Relaxed structures from a DFT study of the reaction C2H5* → H* + C2H4(g) (β-hydride elimination; the group's β H atom goes to a surface P atom that is bonded to its site) at two bonded surface atoms (In-C2H5 and bare P) on otherwise clean InP(111)A-2×2

They can include metastable forms and reference structures, such as a clean host or a free molecule. Learned potentials proposed many of the starting structures, and made any amorphous part.

A slab (C2H14In45P48, net moment 1 μB), relaxed in r2SCAN+rVV10 with the first 33 atoms held:
109
Lattice="14.4172 0 0 7.2086 12.4857 0 0 0 30" pbc="T T F"
H 7.209 0 6
H 3.604 2.081 6
H 10.813 2.081 6
H 14.417 4.162 6
H 3.604 6.243 6
H 10.813 6.243 6
H 7.209 8.324 6
H 10.813 10.405 6
H 18.022 10.405 6
P 0 0 7.43
P 7.209 0 7.43
P 3.604 2.081 7.43
P 10.813 2.081 7.43
P 7.209 4.162 7.43
P 14.417 4.162 7.43
P 3.604 6.243 7.43
P 10.813 6.243 7.43
P 7.209 8.324 7.43
P 14.417 8.324 7.43
P 10.813 10.405 7.43
P 18.022 10.405 7.43
In 2.403 0 8.28
In 9.611 0 8.28
In 6.007 2.081 8.28
In 13.216 2.081 8.28
In 2.403 4.162 8.28
In 9.611 4.162 8.28
In 6.007 6.243 8.28
In 13.216 6.243 8.28
In 9.611 8.324 8.28
In 16.82 8.324 8.28
In 6.007 10.405 8.28
In 13.216 10.405 8.28
P 9.611 0.001 10.798
P 5.977 2.034 10.834
P 13.192 2.128 10.828
P 2.405 4.162 10.798
P 9.67 4.162 10.833
P 13.191 6.197 10.829
P 5.978 6.289 10.834
P 9.611 8.323 10.798
P 16.877 8.326 10.834
P 5.979 10.358 10.832
P 13.187 10.45 10.834
P 9.669 12.484 10.834
In 12.036 0.002 11.631
In 1.194 2.063 11.631
In 8.398 2.101 11.634
In 4.827 4.162 11.646
In 8.399 6.223 11.634
In 15.61 6.261 11.631
In 12.035 8.321 11.637
In 8.399 10.422 11.634
In 15.607 10.388 11.634
In 12.02 4.162 11.804
In 4.809 8.324 11.81
In 12.017 12.484 11.811
P 11.996 0.026 14.181
P 1.213 2.088 14.185
P 8.415 2.074 14.184
P 4.805 4.163 14.199
P 15.626 6.236 14.184
P 8.416 6.251 14.185
P 11.992 8.294 14.187
P 8.414 10.391 14.189
P 15.621 10.418 14.19
P 12.033 4.163 14.321
P 19.223 8.33 14.335
P 12.015 12.48 14.336
In 14.412 -0.001 14.995
In 7.23 4.163 15.033
In 14.408 8.324 14.998
In 7.252 0.008 15.139
In 3.587 2.117 15.137
In 10.781 2.082 15.143
In 14.471 4.161 15.133
In 3.583 6.209 15.134
In 7.252 8.315 15.138
In 10.798 10.35 15.12
In 18.007 10.46 15.116
In 10.777 6.238 15.157
P 7.192 4.168 17.596
P 14.422 8.338 17.603
P 7.22 12.467 17.601
P 7.499 0.024 17.722
P 10.701 1.951 17.678
P 3.435 2.305 17.722
P 14.756 4.157 17.712
P 17.842 6.023 17.718
P 10.697 6.379 17.695
P 7.494 8.301 17.722
P 10.678 10.105 17.705
P 17.887 10.711 17.701
In 5.91 1.964 17.815
In 13.161 2.225 17.801
In 13.157 6.086 17.809
In 5.896 6.369 17.804
In 16.995 8.371 17.782
In 5.922 10.241 17.787
In 13.131 10.572 17.79
In 9.795 12.447 17.785
In 9.651 4.177 18.525
H 8.87 1.867 20.644
H 7.485 2.951 20.639
C 9.401 3.981 20.691
C 8.492 2.811 21.046
H 10.398 3.851 21.121
H 9.005 4.926 21.071
H 8.382 2.686 22.129

A slab (H10In45P48, net moment 1 μB), relaxed in r2SCAN+rVV10 with the first 33 atoms held:
103
Lattice="14.4172 0 0 7.2086 12.4857 0 0 0 30" pbc="T T F"
H 7.209 0 6
H 3.604 2.081 6
H 10.813 2.081 6
H 14.417 4.162 6
H 3.604 6.243 6
H 10.813 6.243 6
H 7.209 8.324 6
H 10.813 10.405 6
H 18.022 10.405 6
P 0 0 7.43
P 7.209 0 7.43
P 3.604 2.081 7.43
P 10.813 2.081 7.43
P 7.209 4.162 7.43
P 14.417 4.162 7.43
P 3.604 6.243 7.43
P 10.813 6.243 7.43
P 7.209 8.324 7.43
P 14.417 8.324 7.43
P 10.813 10.405 7.43
P 18.022 10.405 7.43
In 2.403 0 8.28
In 9.611 0 8.28
In 6.007 2.081 8.28
In 13.216 2.081 8.28
In 2.403 4.162 8.28
In 9.611 4.162 8.28
In 6.007 6.243 8.28
In 13.216 6.243 8.28
In 9.611 8.324 8.28
In 16.82 8.324 8.28
In 6.007 10.405 8.28
In 13.216 10.405 8.28
P 9.613 0.004 10.799
P 5.982 2.033 10.837
P 13.189 2.122 10.83
P 2.403 4.163 10.799
P 9.67 4.162 10.836
P 13.184 6.19 10.835
P 5.971 6.291 10.833
P 9.61 8.323 10.8
P 16.877 8.327 10.835
P 20.393 10.356 10.835
P 13.191 10.46 10.832
P 9.671 12.482 10.835
In 12.034 -0.001 11.645
In 1.192 2.059 11.625
In 8.402 2.102 11.641
In 4.826 4.16 11.641
In 8.391 6.222 11.624
In 15.606 6.264 11.627
In 12.04 8.329 11.62
In 8.395 10.423 11.632
In 15.61 10.39 11.634
In 4.808 0.003 11.814
In 12.019 4.149 11.807
In 4.805 8.325 11.814
P 11.984 0.033 14.198
P 1.21 2.08 14.179
P 8.424 2.075 14.2
P 4.805 4.162 14.197
P 15.623 6.235 14.185
P 8.396 6.252 14.182
P 12.006 8.335 14.177
P 8.406 10.395 14.19
P 15.629 10.427 14.192
P 4.807 0.004 14.339
P 12.03 4.137 14.333
P 19.216 8.328 14.339
In 14.398 0.002 15.003
In 7.227 4.154 15.044
In 10.795 6.252 15.015
In 14.423 8.334 14.99
In 7.253 0.012 15.142
In 3.58 2.121 15.135
In 14.475 4.152 15.123
In 3.582 6.203 15.13
In 7.242 8.323 15.139
In 10.786 10.373 15.119
In 18.011 10.459 15.133
In 10.769 2.077 15.221
P 14.411 0.001 17.605
P 7.172 4.156 17.622
P 10.847 6.085 17.584
P 14.456 8.395 17.606
P 7.498 0.033 17.73
P 3.419 2.315 17.719
P 14.785 4.112 17.704
P 17.83 5.979 17.715
P 7.473 8.293 17.724
P 10.668 10.137 17.707
P 17.884 10.68 17.722
P 10.683 1.77 17.76
In 5.882 1.947 17.8
In 13.111 2.248 17.819
In 13.346 6.131 17.806
In 5.878 6.364 17.808
In 17.047 8.339 17.787
In 5.927 10.254 17.797
In 13.112 10.611 17.795
In 9.765 12.465 17.787
H 10.391 7.344 18.05
In 9.611 3.961 18.586
